DFT results

According to DFT (r2SCAN), a sheet of MoSnS4 (on the lattice of VSnS4) has a N(E) within ~0.2 eV of E$_F$ of 0.379 states/eV per atom.
At the RPBE+SOC level, SrZn$_2$Sb$_2$ in P-3m1, #164 shows a N(E) within ~0.2 eV of E$_F$ of 0.040 states/eV per atom.
At the DFT (LDA) level, CrMnTe$_2$ in Pmma, #51 (optimized starting from Pmc2_1) shows a N(E) within ~0.2 eV of E$_F$ of 0.824 states/eV per atom, a spin polarisation near the Fermi level of -14.76 %, a max. atomic spin moment m$_s$ of 3.501 μB and a total energy with respect to the Pmma structure of 0.000 meV/atom.
At the DFT-PBE level, Be$_5$Hf in P6/mmm, #191 (+1.5% [1-100]/[0001] shear strain) shows a N(E) within ~0.2 eV of E$_F$ of 0.229 states/eV per atom, a strain-induced change in total energy of 1.161 meV/atom and a shear stress of 2.423 GPa.
According to DFT (r2SCAN), Co$_2$AgAu in P-6m2, #187 has a N(E) within ~0.2 eV of E$_F$ of 0.626 states/eV per atom, a spin polarisation near the Fermi level of -55.91 % and a max. atomic spin moment m$_s$ of 2.050 μB.
At the BLYP level, Ni$_2$NH in P-4m2, #115 (4 GPa) (remark: doubtful) shows a N(E) within ~0.2 eV of E$_F$ of 0.266 states/eV per atom.
According to SCAN, HfTaSi2 in Pmmm has a N(E) within ~0.2 eV of E$_F$ of 0.456 states/eV per atom and a ⟨v$_F$⟩ of 6.448 10⁵ m/s.
At the DFT-PBEsol level, a sheet of Fe2SeTe (remark: doubtful) shows a N(E) within ~0.2 eV of E$_F$ of 0.486 states/eV per atom and a spin polarisation near the Fermi level of -30.78 %.
According to PBE+D3, Sr2Cu3O5 in Immm has a N(E) within ~0.2 eV of E$_F$ of 0.392 states/eV per atom.
According to DFT-PBEsol, Ru$_2$RhNiAl$_4$ in R-3m, #166 (-2% [0001] uniaxial strain) has a N(E) within ~0.2 eV of E$_F$ of 0.191 states/eV per atom.
At the DFT-PBEsol level, SnTiN$_2$ in R-3m, #166 (10 GPa) shows a N(E) within ~0.2 eV of E$_F$ of 0.173 states/eV per atom and a ⟨v$_F$⟩ of 2.766 10⁵ m/s.
According to r²SCAN+SOC, Hf$_3$B$_2$ in P6$_3$/mmc, #194 has a N(E) within ~0.2 eV of E$_F$ of 0.589 states/eV per atom.